When a two-dimensional crystal of Sn2Si2S2Te3Se3 is calculated with HSE03 (remark: doubtful: this k-mesh is coarse for a metal), the work function is 5.03 eV. We ran DFT-PBEsol on Al on the Cd site in a sheet of cadmium diiodide (in-plane strain ε_xx = ε_yy = +2.25%, 25% Al) and found that its work function is 4.29 eV. When a two-dimensional crystal of ReWS4 is calculated with DFT (r2SCAN), the work function is 4.36 eV. We ran DFT-PBE on a gold(111) slab (film 4.7 angstroms in thickness) and found that its work function is 5.35 eV. In the lab, it shows a work function of 5.31 eV (fcc, (111) face).